Simulation summary

Crystal	Case	Functional	Remark	¹¹⁵In nuclear quadrupole coupling constant (C_Q) [MHz]
amorphous InGaZnO4	In atom (bonded to 6 O; 3.23 Å from the defect) at interstitial H (charge -1; as H on metal; nearest metals Zn at 1.6 Å, Zn at 1.7 Å, In at 3.2 Å, In at 3.2 Å and Ga at 3.3 Å)	HSE06 on r²SCAN geometries	such values missed their lab check, which had only other elements; a learned potential made the glass; usually not the lowest form at this charge	336